Simulation summary

Formula & Space group & System & Theory & Remark & Result \\
\hline
kaolinite (Al$_2$Si$_2$O$_5$(OH)$_4$) & - & holes & r²SCAN + spin-orbit coupling & The holes are so heavy that they may hop rather than move in bands, which the calculation assumes & Seebeck coefficient at room temperature and a carrier concentration of 1e+18 cm⁻³ 774 μV/K; Seebeck coefficient at room temperature and a carrier concentration of 1e+19 cm⁻³ 575 μV/K; Seebeck coefficient at room temperature and a carrier concentration of 1e+20 cm⁻³ 377 μV/K; Seebeck coefficient at room temperature and a carrier concentration of 1e+21 cm⁻³ 175 μV/K \\
tetragonal K$_2$MgF$_4$ & I4/mmm & electrons & r²SCAN + spin-orbit coupling & - & Seebeck coefficient at room temperature and a carrier concentration of 1e+18 cm⁻³ -422 μV/K; Seebeck coefficient at room temperature and a carrier concentration of 1e+19 cm⁻³ -229 μV/K; Seebeck coefficient at room temperature and a carrier concentration of 1e+20 cm⁻³ -77 μV/K \\
SrAl2O4 & Ama2 & holes & r²SCAN + spin-orbit coupling & - & Seebeck coefficient at room temperature and a carrier concentration of 1e+18 cm⁻³ 705 μV/K; Seebeck coefficient at room temperature and a carrier concentration of 1e+19 cm⁻³ 508 μV/K; Seebeck coefficient at room temperature and a carrier concentration of 1e+20 cm⁻³ 314 μV/K; Seebeck coefficient at room temperature and a carrier concentration of 1e+21 cm⁻³ 142 μV/K \\
chalcopyrite CuGaSe$_2$ & - & electrons & HSE06 + spin-orbit coupling & - & Seebeck coefficient at room temperature and a carrier concentration of 1e+18 cm⁻³ -222 μV/K; Seebeck coefficient at room temperature and a carrier concentration of 1e+19 cm⁻³ -76 μV/K; Seebeck coefficient at room temperature and a carrier concentration of 1e+20 cm⁻³ -22 μV/K \\